DFT results

| formula | space group | system | theory | average volume per atom [Å³ per atom] |
|---|---|---|---|---|
| ordered Sn$_{0.25}$Si$_{0.625}$Ge$_{0.125}$ | No. 156 | +1% [11$\bar{2}$0] uniaxial strain | GFN1-xTB (tight binding) | 24.8 |
| ordered Sn$_{0.25}$Ge$_{0.75}$ | No. 160 | +2% [0001] uniaxial strain | PET-MAD-S 1.6 (machine-learned potential) | 26.4 |
| Ge2 Ni1 Pt3 Si2 | No. 6 | - | PBEsol | 14.8 |
| N2 Sn1 Zn1 | No. 46 | - | PBE | 14.0 |
| ordered NaCl$_{0.6}$I$_{0.4}$ | No. 12 | under biaxial strain of +1% in the (001) plane | PBE | 28.1 |
| ordered Sr$_{0.5}$Ca$_{0.5}$CuO$_2$ | No. 123 | under biaxial strain of -3% in the (110) plane | AM05 | 11.8 |
| Ge2 Pb1 Se3 | No. 164 | - | PBE | 25.0 |
| MgAl | Fd-3m | - | PBEsol | 19.1 |
| Cs2Zn3N2S | P6/mmm | - | AM05 | 28.8 |
| O4 Si1 Ti1 | No. 150 | - | r²SCAN | 18.5 |
| ordered WGe$_{0.5}$Si$_{0.5}$O$_4$ | No. 82 | - | SevenNet-l3i5 (machine-learned potential) | 10.3 |
| Hf2ZrNiSi4 | Pm | +1% uniaxial strain along [010] | PBEsol | 15.9 |
| As1 Ga3 P2 | No. 44 | -2.4% [001] uniaxial strain | PBE | 21.5 |
| C6 Ta5 Ti1 | No. 12 | - | PBEsol | 10.8 |
| ordered Si$_{0.5}$Ge$_{0.5}$ | No. 156 | +2.4% [11$\bar{2}$0] uniaxial strain | PET-OMat-S (machine-learned potential) | 22.3 |
| K1 La1 O6 Zr2 | No. 38 | - | PBEsol | 13.9 |